Simulation summary

crystal, system, functional, nearest nonbonded approach of adsorbate H to surface Ru [angstrom], "largest Pt-C bond length change, adsorbed minus free molecule [angstrom]"
"Pt(MeCp)Me3 adsorbed on Ru(0001), with a full layer of H in fcc hollows", "coverage 0.99 × 10¹⁴ cm⁻², molecular state", r²SCAN+rVV10, 2.93, 0.015